According to DFT (PBE), the (001) surface of alpha-Sn (Fd-3m) (5.0 Å film, hydrogen-capped) has an E_vac − E_VBM of 5.46 eV.